Computed values

Calculations on RuF5* → RuF4* + F* on RuAl(100), Al-terminated, 5.6 CH3 nm⁻² precoverage (periodic surface cell of 1.07 square nanometres) with rev-vdW-DF2 (remark: the layer rearranges into a higher form than its reference, and a lower one may exist) yield a length of the breaking Ru-F bond in the transition state of 2.67 Å, a TS imaginary mode frequency with a frozen slab (absolute value) of 196 cm^-1, a net adsorbate charge at the transition state from Bader analysis of -3.13 e and a zero-point vibrational energy correction to the forward reaction barrier of -0.04 eV.